Calculated properties

DFT-PBEsol gives neutral Va_Ni in Ni2Rh5 in #139 (35-atom cell, Rh-rich) a ΔEf of 1.73 eV.
DFT-r2SCAN predicts that neutral Ti_Nb in NbTi2HfN4 in #99 (32-atom cell, from the pure elements) has a ΔEf of -1.64 eV.
DFT-r2SCAN predicts that neutral Co_i in GaCo4Y4 in #12 (27-atom cell, from the pure elements) has a ΔEf of 1.63 eV.
DFT-r2SCAN gives neutral H_i in ZrY2Mg6 in #191 (27-atom cell, from the pure elements) a ΔEf of -0.70 eV.
DFT-HSE06 predicts that a neutral Zn-on-Ga antisite in TiRh4Zn2Ga in P4/mmm (32-atom cell, from the pure elements) (remark: doubtful: it includes the strain energy of another functional's geometry) has a ΔEf of 0.92 eV.
DFT-PBEsol predicts that neutral Hf_i in Hf2CSn in #166 (28-atom cell, from the pure elements) has a ΔEf of 4.69 eV.
MACE-MPA-0 (machine-learned potential) gives neutral Va_Ga in GaZnIr in #189 (27-atom cell, from the pure elements) a ΔEf of 1.65 eV.
r2SCAN+SOC predicts that a neutral In vacancy (next to 1 Hf, 4 In and 7 Ti) in HfTi5In6 in Immm (36-atom cell, from the pure elements) (remark: doubtful: it includes the strain energy of another functional's geometry) has a ΔEf of 2.42 eV.
DFT-r2SCAN predicts that neutral Sr_i in Al2SrAs2 in #194 (40-atom cell, from the pure elements) (remark: doubtful: it includes the strain energy of another functional's geometry) has a ΔEf of 0.80 eV.
DFT-PBEsol gives neutral Bi_i in BiSnCuCo in #156 (36-atom cell, from the pure elements) (remark: doubtful: the cell, or its vacuum, may be too small for this result) a ΔEf of 2.34 eV.
DFT-HSE06 predicts that neutral Va_Mg in Rh4Zr3Mg in #166 (32-atom cell, from the pure elements) (remark: doubtful: it includes the strain energy of another functional's geometry) has a ΔEf of 2.04 eV.
DFT-PBEsol gives neutral Va_Zr (15-fold site) in PtTiZr2Si4 in #6 (32-atom cell, from the pure elements) a ΔEf of 3.05 eV.